Computed values

trigonal Nb3VC2N2 in P3m1 / r2SCAN+SOC / cell volume per atom 11 Å^3/atom